Simulation summary

* amorphous InGaZnO_x (In/Ga/Zn molar ratio 1/4/1), O atom (bonded to 1 In, 2 Ga and 1 Zn; to 1 In, 1 Ga and 1 Zn without the defect; 2.89 Å from the defect) at an O vacancy holding one H (charge -1; as H on metal; the missing O was bonded to 1 In, 1 Ga and 2 Zn; nearest metals Zn at 1.9 Å, Zn at 2.0 Å, Ga at 2.2 Å, In at 2.2 Å and Ga at 3.4 Å): r2SCAN (remark: such values missed their lab check; a learned potential made the glass; metals trap two of the electrons, and in HSE06 such forms are almost never as stable as charge +1; includes a lasting rearrangement of the glass) quadrupole coupling C_Q of ¹⁷O 2.98 MHz, field-gradient asymmetry η 0.83
* the reaction Mo(NH)(CO)4* → Mo(NH)(CO)3* + CO* on Mo/N-terminated β-Mo2N(001): rev-vdW-DF2 (remark: this method missed its lab check; an earlier saddle may be higher) activation barrier from the adsorbed reactant 0.10 eV
* θ-Al2O3 [C2/m], F on O's site next to F on O's site, charge +1, spin 1/2, on the O site with 3 Al at a mean 1.83 Å and the O site with 3 Al at a mean 1.79 Å, about C1 symmetry, nucleus: F with 3 Al at 1.85 to 2.12 Å, part of the defect, 1.85 Å from the atom with the most spin: HSE06 (remark: this charge is never the stable one; in a test radical the isotropic part was over 25% off the all-electron value) principal ¹⁹F hyperfine value (smallest in size) 672 MHz, principal ¹⁹F hyperfine value (middle in size) 676 MHz, principal ¹⁹F hyperfine value (largest in size) 837 MHz, core-polarization part of the isotropic ¹⁹F hyperfine coupling -21.7 MHz
* Si [Fd-3m], Ga_i at the core of the undissociated 60° dislocation, Burgers vector 1/2⟨110⟩, line along ⟨110⟩, glide plane (111), core structure: glide set, with a 5/7 ring and its core atoms paired along the line, one defect per 15.4 Å of line: r2SCAN (remark: this method missed its lab check) binding energy to the dislocation (positive if they attract, Fermi level 0.21 eV above the valence band) 1.67 eV, binding energy to the dislocation (positive if they attract, Fermi level 0.34 eV above the valence band) 1.67 eV
* SiH3CH3* → SiH2CH3* + H* on O-precovered, Si-terminated tetragonal WSi2(112) (12.9 O/nm²), A = 1.24 nm²: harmonic transition-state theory on rev-vdW-DF2 (remark: this method missed its lab check on clean surfaces' barriers; the surface itself rearranges; may include a further rebuilding of the surface) log10 of the forward rate constant in s⁻¹ (200 °C) -0.3, log10 of the forward rate constant in s⁻¹ (300 °C) 1.9, log10 of the forward rate constant in s⁻¹ (400 °C) 3.4, log10 of the backward rate constant in s⁻¹ (300 °C, per site at unit coverages) 1.2, log10 of the reaction probability per collision from the gas (300 °C, if the layer doesn't block it) -9.2
* monoclinic HfO2 [P21/c], C on O's site next to Y on Hf's site, in its lowest form at each charge: HSE06 (remark: the supercell may bias an open shell's anisotropy; not checked against measurements) transition level above the valence band top at a hydrostatic volume change of -1.5% (+2/0) 3.168 eV, transition level above the valence band top at a hydrostatic volume change of +1.5% (+2/0) 3.079 eV, transition level above the valence band top at -2% biaxial strain in the (001) plane (+2/0) 3.239 eV, transition level above the valence band top at +2% biaxial strain in the (001) plane (+2/0) 3.059 eV, transition level above the valence band top at -1% strain under uniaxial stress along [100] (+2/0) 3.156 eV, transition level above the valence band top at +1% strain under uniaxial stress along [100] (+2/0) 3.069 eV
* first-order saddle point on the gas-phase ligand-exchange pathway from SiH2ClCH2CH3 + Zn(C2H5)2 to SiH2(CH2CH3)2 + Zn(C2H5)Cl, on the singlet surface: ωB97X-D3(BJ) magnitude of the imaginary frequency 253 cm-1, Si-Zn distance (additional bond between the two reactants) 2.56 Å, Si-Zn Mayer bond order (additional bond between the two reactants) 0.23, total Hirshfeld charge on the first reactant's atoms -0.11 e
* diamond (C), I on a lattice site, μi = μi(pure element) for every species: r2SCAN with HSE06 band edges (remark: not checked against measurements) formation energy with Fermi level in mid gap 23.42 eV, most stable charge with Fermi level in mid gap 1 e